DFT results

compound	space group	case	method	mean atomic volume [Å3/atom]
MgAl2Se4	P-42m	P-42m order	GGA-PBEsol	25